With MS-PBEl, we obtain for SnTi3N2 [P6_3/mmc] an electronic density of states near the Fermi level (within about 0.4 eV) of 0.531 states/eV per atom.
Calculations on Ru2IrZn6Pd3 [Cmmm] with DFT (r2SCAN) yield an electronic density of states near the Fermi level (within about 0.4 eV) of 0.657 states/eV per atom and a maximum zone-centre vibrational frequency of the computational cell of 236.6 cm⁻¹.
Calculations on WHf3O8 [Immm] with MS-B86bl yield an electronic density of states near the Fermi level (within about 0.4 eV) of 0.507 states/eV per atom.
With r²SCAN+SOC, we obtain for In6N2PAs3 [P3m1] an electronic density of states near the Fermi level (within about 0.4 eV) of 0.083 states/eV per atom.